First-principles data

(102) Ga₁₆Y₇Sb surface (space group Amm2), differently terminated
functional: DFT-r2SCAN
specific surface energy: 0.95 J m⁻²

(102) AlPt₃ surface (space group P4/mbm)
functional: DFT-r2SCAN
specific surface energy: 2.06 J m⁻²

Pb4TiIr3O14 (space group R-3m), (20-25) surface
functional: DFT-r2SCAN
specific surface energy: 1.11 J m⁻²

(131̄) TaCu₅O₆ surface (space group C2/m)
functional: r2SCAN+U+rVV10
specific surface energy: 0.87 J m⁻²

(131) In₄Pd₅Ti surface (space group Cmmm)
functional: DFT-r2SCAN
specific surface energy: 1.03 J m⁻²

(010) Na₂PSe₂S surface (space group C2/m)
functional: r2SCAN+rVV10
specific surface energy: 0.32 J m⁻²

(100) GaCu₁₇P₉ surface (space group I4̄m2)
functional: DFT-r2SCAN
specific surface energy: 0.94 J m⁻²

(101) V₃Cr₂Sc₃Co₄O₁₆ surface (space group P2)
functional: DFT-r2SCAN
specific surface energy: 1.63 J m⁻²

(001) TaKTeO₆ surface (space group Imma)
functional: DFT-r2SCAN
remark: may be polar
specific surface energy: 1.26 J m⁻²

(101̄1) Ti₈BiLa₇Sb₈O₄₈ surface (space group P312)
functional: DFT-r2SCAN
specific surface energy: 0.96 J m⁻²

(010) Zn₁₂Sr surface (space group Ima2)
functional: DFT-r2SCAN
specific surface energy: 0.85 J m⁻²

(0001) Ta₂C surface (space group R3̄m)
functional: DFT-r2SCAN
specific surface energy: 2.50 J m⁻²